DFT results

Mo-doped β-Ga2O3 (C2/m, 4.17% of Ga sites substituted, 1.6×10²¹ cm⁻³), periodically repeated neutral dopants, site with 6 O neighbors, r2SCAN lattice constants of the pristine host, no SOC / DFT (r2SCAN) (remark: not checked against measurements) / conduction-band velocity normalised to the undoped value, after correction for supercell folding, at the energy to which one electron per dopant would fill the band 0.98 / retained spectral weight (unfolded conduction band, at the level for 1 electron/dopant) 97 % / proportion of conduction-band wavefunction weight on Mo sites at E_F assuming one electron per dopant 0.7 % / replaced-atom character of the undoped conduction band at the energy corresponding to a filling of one electron per dopant 2.0 %
ZnO:Ga (P6_3mc, N_Ga = 5.9×10²⁰ cm⁻³, substitutional on 1.39% of the Zn sublattice), neutral dopants on a regular lattice, r2SCAN cell of the dopant-free crystal, SOC off / LAK on r2SCAN geometries (remark: not checked against measurements) / folding-corrected band slope dE/dk at the Fermi surface relative to the undoped band's 1 / retained spectral weight (unfolded band, Fermi surface) 99 % / Ga contribution to the band at the Fermi level 1.2 % / contribution of the replaced host atom to the band at the Fermi surface before doping 0.7 %
hexagonal 2H-MoS2 (P63/mmc) with Mo sites 4.17% occupied by Nb (7.7×10²⁰ dopants/cm³), layered bulk, neutral dopants in a periodic supercell, undoped r2SCAN+rVV10 lattice parameters, without SOC / HSE06 on r2SCAN+rVV10 geometries (remark: not checked against measurements) / folding-corrected band slope dE/dk at the Fermi surface relative to the undoped band's 1.01 / retained spectral weight (unfolded band, Fermi surface) 88 % / Nb contribution to the band at the Fermi level 5.7 % / contribution of the replaced host atom to the band at the Fermi surface before doping 2.9 %
Ce-doped β-Ga2O3 (C2/m, 4.17% of Ga sites substituted, 1.6×10²¹ cm⁻³), uncharged dopants in a regular array, each next to 6 oxygen atoms, r2SCAN lattice as before doping, mirror-only site symmetry, SOC ignored / HSE06 on r2SCAN geometries (remark: not checked against measurements) / conduction-band velocity normalised to the undoped value, after correction for supercell folding, at the energy to which one electron per dopant would fill the band 1 / retained spectral weight (unfolded conduction band, at the level for 1 electron/dopant) 92 % / proportion of conduction-band wavefunction weight on Ce sites at E_F assuming one electron per dopant 0.6 % / replaced-atom character of the undoped conduction band at the energy corresponding to a filling of one electron per dopant 2.1 %